DFT results

According to r2SCAN meta-GGA, Ti5Te4 on F-terminated diamond(110) has an interface energy of -4.20 J/m².
According to r2SCAN+rVV10 with HSE06 band edges, P63cm YInO3(11-20) on Pnma SrGd2O4(100) (remark: 4f levels left out) has a valence offset (film less substrate) of -0.88 eV and a conduction offset (film less substrate) of -2.40 eV.
According to r2SCAN meta-GGA, the interface between BaCa and a-SiO2 (remark: a learned potential made the glass) has an effective work function of 2.831 eV and a work function of the parted electrode of 2.432 eV.
At the r2SCAN+rVV10 with HSE06 band edges level, the Ia-3 La2O3(110)/P4/nmm LaOF(100) interface shows a valence offset (film less substrate) of 0.20 eV and a conduction offset (film less substrate) of -1.28 eV.
At the r2SCAN+rVV10 with dielectric-dependent hybrid r2SCAN band edges level, the I-42d MgGeAs2(110)/P-4m2 AlGaAs2(100) [zincblende (110)] interface (remark: not checked against measurements) shows a valence offset (film less substrate) of -0.06 eV and a conduction offset (film less substrate) of -0.23 eV.
According to r2SCAN+rVV10, P-1 HfZrO4(101) [baddeleyite (-101)] on top of P21/c GeS2(001) has a work of separation of 0.34 J/m², a shortest distance across of 1.87 Å and an interface dipole of -0.37 eV.
At the r2SCAN with HSE06 band edges level, the interface between crystalline Zr3TaN4 and a-Al2O3 (remark: a learned potential made the glass; doubtful) shows a hole barrier of 3.34 eV.
According to r2SCAN+rVV10 with HSE06 band edges, the C2/m Ga2O3(100)/Pna21 BeSiN2(100) interface has a valence offset (film less substrate) of -1.41 eV and a conduction offset (film less substrate) of -3.74 eV.
At the r2SCAN+rVV10 level, Fm-3m NbN(100) on top of Amm2 BaTiO3(100) shows a shortest distance across of 2.06 Å and an interface dipole of -1.16 eV.
According to r2SCAN with hybrid band edges, the 4H-SiC–a-Ba0.7Mg0.3O interface (remark: a learned potential made the glass; this method failed a lab check: barrier for electrons) has an electron barrier of 0.164 eV.
According to r2SCAN with HSE06 band edges, V2B3/CdS(0001) (remark: this method failed its lab check) has an electron barrier of 0.29 eV and a hole barrier of 1.87 eV.
At the r2SCAN with HSE06 band edges level, YIr2/diamond(100) (remark: this method failed its lab check) shows an electron barrier of 3.98 eV and a hole barrier of 1.32 eV.